Simulation summary

Ca2CdZn2Se5 (space group I-4m2) by r²SCAN+rVV10 -> mass per unit volume 4.24 g/cc, energy above the convex hull of competing phases 189 meV atom⁻¹, atomisation energy per atom 3.48 eV atom⁻¹
CaLaAl (space group P63/mmc) by DFT-r2SCAN -> mass per unit volume 3.77 g/cc, energy above the convex hull of competing phases -18 meV atom⁻¹, atomisation energy per atom 3.53 eV atom⁻¹, total density of states (TDOS) at EF 0.19 per eV per atom
Hg8Cd7RhTe8Se8 (space group P1) by r²SCAN+rVV10 -> mass per unit volume 6.91 g/cc, energy above the convex hull of competing phases 107 meV atom⁻¹, atomisation energy per atom 2.29 eV atom⁻¹, total density of states (TDOS) at EF 0.00 per eV per atom
NiTi6N4 (space group Cmcm) by DFT-r2SCAN -> mass per unit volume 5.55 g/cc, energy above the convex hull of competing phases 2 meV atom⁻¹, atomisation energy per atom 6.29 eV atom⁻¹, total density of states (TDOS) at EF 0.47 per eV per atom
Pt3Sn2 (space group Pnma) by DFT-r2SCAN -> mass per unit volume 14.57 g/cc, energy above the convex hull of competing phases 83 meV atom⁻¹, atomisation energy per atom 5.12 eV atom⁻¹, total density of states (TDOS) at EF 0.28 per eV per atom
Ni4Zn3Si (space group Im-3m) by DFT-r2SCAN -> mass per unit volume 8.39 g/cc, energy above the convex hull of competing phases 38 meV atom⁻¹, atomisation energy per atom 3.77 eV atom⁻¹, total density of states (TDOS) at EF 0.54 per eV per atom
AgPS3 (space group C2/m) by r²SCAN+rVV10 -> mass per unit volume 3.72 g/cc, energy above the convex hull of competing phases -1 meV atom⁻¹, atomisation energy per atom 3.43 eV atom⁻¹
Lu2Ni2GaGe3 (space group Amm2) by DFT-PBEsol -> mass per unit volume 9.41 g/cc, energy above the convex hull of competing phases 27 meV atom⁻¹, total density of states (TDOS) at EF 0.34 per eV per atom
Li2MgSiSe4 (space group Pmn21) by DFT-r2SCAN -> mass per unit volume 3.36 g/cc, energy above the convex hull of competing phases -1 meV atom⁻¹, atomisation energy per atom 3.60 eV atom⁻¹
10H-zinc sulphide (space group P63mc) by DFT-r2SCAN -> mass per unit volume 4.13 g/cc, energy above the convex hull of competing phases -599 meV atom⁻¹, atomisation energy per atom 3.19 eV atom⁻¹; vs experimental value: ZnS (phase not stated): density = 4.1 g/cm³ (Ag-activated, small amount); ZnS (zinc blende, F-43m): cohesive energy = 609 kJ/mol
ScVGe (space group I4/mmm) by DFT-r2SCAN -> mass per unit volume 5.26 g/cc, energy above the convex hull of competing phases -20 meV atom⁻¹, atomisation energy per atom 4.90 eV atom⁻¹, total density of states (TDOS) at EF 0.46 per eV per atom
SrCdO2 (space group Pnma) by DFT-r2SCAN -> mass per unit volume 6.37 g/cc, energy above the convex hull of competing phases -7 meV atom⁻¹, atomisation energy per atom 4.26 eV atom⁻¹
Ti3Ge (space group P42/n), NM calculation by r²SCAN+rVV10 -> mass per unit volume 5.42 g/cc, atomisation energy per atom 5.19 eV atom⁻¹, total density of states (TDOS) at EF 0.991 per eV per atom
InTe2 (space group Cmcm) by r²SCAN+rVV10 -> mass per unit volume 6.65 g/cc, energy above the convex hull of competing phases 67 meV atom⁻¹, atomisation energy per atom 2.84 eV atom⁻¹, total density of states (TDOS) at EF 0.25 per eV per atom
Ag4Zn7In4AsTe16 (space group I-4) by HSEsol -> mass per unit volume 5.84 g/cc
Na6MgTi3Si2O8(PO4)4 (space group P1) by DFT-r2SCAN -> mass per unit volume 3.00 g/cc, energy above the convex hull of competing phases 31 meV atom⁻¹, atomisation energy per atom 5.58 eV atom⁻¹
B2 GdRh by DFT-r2SCAN -> mass per unit volume 10.55 g/cc, energy above the convex hull of competing phases -44 meV atom⁻¹, atomisation energy per atom 5.51 eV atom⁻¹, total density of states (TDOS) at EF 0.41 per eV per atom
Ga2AlAsTe3 (space group Cm) by DFT-r2SCAN -> mass per unit volume 5.11 g/cc, energy above the convex hull of competing phases 30 meV atom⁻¹, atomisation energy per atom 3.15 eV atom⁻¹
Zn2SnO4 (space group P4322) by DFT-r2SCAN -> mass per unit volume 6.41 g/cc, energy above the convex hull of competing phases 6 meV atom⁻¹, atomisation energy per atom 4.21 eV atom⁻¹; vs experimental value: Zn2SnO4 (spinel, Fd-3m): density = 6.393 g/cm³ (X-ray density)
CaCeReH6 (space group F-43m) by DFT-r2SCAN -> mass per unit volume 6.22 g/cc, energy above the convex hull of competing phases -77 meV atom⁻¹, atomisation energy per atom 3.67 eV atom⁻¹
kesterite-type Cu2ZnGeTe4 by r²SCAN+rVV10 -> mass per unit volume 6.01 g/cc, energy above the convex hull of competing phases 10 meV atom⁻¹, atomisation energy per atom 3.19 eV atom⁻¹; vs experimental value: Cu2ZnGeTe4 (stannite, I-42m): density = 6.067 g/cm³ (300 K, X-ray)
6H-perovskite Ba3MgSb2O9 by DFT-r2SCAN -> mass per unit volume 6.36 g/cc, energy above the convex hull of competing phases -64 meV atom⁻¹, atomisation energy per atom 5.07 eV atom⁻¹
bismuth iridate pyrochlore by DFT-PBEsol -> mass per unit volume 11.10 g/cc, energy above the convex hull of competing phases -17 meV atom⁻¹, total density of states (TDOS) at EF 0.38 per eV per atom
Ca2Hg7 (space group P-3m1) by DFT-r2SCAN -> mass per unit volume 11.18 g/cc, energy above the convex hull of competing phases 27 meV atom⁻¹, atomisation energy per atom 1.18 eV atom⁻¹, total density of states (TDOS) at EF 0.30 per eV per atom
niobium nitride (space group P-62m) by DFT-r2SCAN -> mass per unit volume 7.75 g/cc, atomisation energy per atom 6.95 eV atom⁻¹, total density of states (TDOS) at EF 0.117 per eV per atom; vs experimental value: NbN (NaCl type, Fm-3m): cohesive energy = 7.49 eV per atom; NbN (phase not stated): density = 8.4 g/cm³ (298 K)
Sc3Cu2Ag (space group P4/mmm) by r²SCAN+rVV10 -> mass per unit volume 5.78 g/cc, energy above the convex hull of competing phases 2 meV atom⁻¹, atomisation energy per atom 4.27 eV atom⁻¹, total density of states (TDOS) at EF 0.65 per eV per atom
K2CuSb (space group Cmcm) by r²SCAN+rVV10 -> mass per unit volume 3.44 g/cc, energy above the convex hull of competing phases 28 meV atom⁻¹, atomisation energy per atom 2.58 eV atom⁻¹
FeCo4 (space group R-3m) by DFT-r2SCAN -> mass per unit volume 8.69 g/cc, energy above the convex hull of competing phases 8 meV atom⁻¹, atomisation energy per atom 4.77 eV atom⁻¹, total density of states (TDOS) at EF 0.72 per eV per atom
Li5GaGe2O8 (space group Cc) by DFT-HSE06 -> mass per unit volume 3.71 g/cc, energy above the convex hull of competing phases -2 meV atom⁻¹
CdAl4O7 (space group C2/c) by DFT-r2SCAN -> mass per unit volume 3.78 g/cc, energy above the convex hull of competing phases 20 meV atom⁻¹, atomisation energy per atom 5.89 eV atom⁻¹
Tm6ReO12 (space group R-3) by DFT-r2SCAN -> mass per unit volume 9.52 g/cc, energy above the convex hull of competing phases -11 meV atom⁻¹
Pr3Ni4As4 (space group Immm) by DFT-r2SCAN -> mass per unit volume 7.84 g/cc, energy above the convex hull of competing phases 35 meV atom⁻¹, total density of states (TDOS) at EF 0.40 per eV per atom